With DFT (r2SCAN), we obtain for an O atom (bonded to 3 In and 1 Zn; 2.74 Å from the defect) at an O vacancy holding one H (charge -1; as H on metal; the missing O was bonded to 2 In and 2 Zn; nearest metals In at 1.7 Å, Zn at 1.8 Å, In at 2.1 Å, Zn at 2.3 Å and Ga at 3.4 Å) in amorphous InGaZnO4 of low density (5.24 g/cm³) (remark: not checked against measurements; a learned potential made the glass; it may ionize in a larger cell; metals trap two of the electrons, and in HSE06 such forms are almost never as stable as charge +1; without the cell's charged background, about 0.2 eV higher per unit of positive charge; with the core hole its sign may differ) an O 1s BE shift (initial state only) vs. mean O BE of the defect-free film of -0.16 eV and an initial-state O 1s core-level binding energy shift relative to the same atom in the defect-free structure of 0.00 eV.